Ti3ZrN (space group #221) by r2SCAN → CIELAB lightness 78, CIELAB a* 1, CIE b* -3, colour coordinate C* (CIELAB) 4